First-principles data

antifluorite magnesium stannide; r2SCAN meta-GGA; magnetic moment: 0.00 μB/atom
CaHfSb₂ (space group R3̄m, No. 166); r2SCAN meta-GGA; volume: 28.0 Å³/atom
TlInO₂ (space group R32, No. 155); r²SCAN+rVV10; formation energy: -1.29 eV/atom
In₂(CN₂)₃ (space group P312, No. 149), Ag interstitial defect; r2SCAN meta-GGA; volume that one added Ag atom takes up: 7.9 Å³; change of the cell's net moment with one Ag atom added: 0.00 μB
KLiTa₂W₁₆Se₆S₃₀ (space group P3̄m1, No. 164); r²SCAN+rVV10; density: 6.93 g/cm³; energy above competing phases: 8 meV/atom; cohesive energy: 5.62 eV/atom
Th4Si3Bi (space group R-3m); r²SCAN+rVV10; formation energy: -0.76 eV/atom
KH₁₁C₆O₂ (space group P1̄, No. 2); HSE06+D3; magnetic moment: 0.00 μB/atom
HfAl₂Ge (space group I4/mmm, No. 139); DFT (PBEsol); formation energy: -0.41 eV/atom
Mg2SnSe4 (space group Pnma), interstitial Ag; r²SCAN+rVV10 (remark: in a cell of 28 atoms); volume that one added Ag atom takes up: 22.2 Å³
MgGaGeN3 (space group Cm); r2SCAN meta-GGA; shear modulus: 96 GPa; Young's modulus: 243 GPa
Pt3Ga2Si4 (space group Imm2); r2SCAN meta-GGA; formation energy: -0.54 eV/atom
NiSn(OH)₆ (space group P2₁, No. 4); r²SCAN+U; calculated least direct gap: 3.72 eV; calculated band gap with spin-orbit coupling: 3.71 eV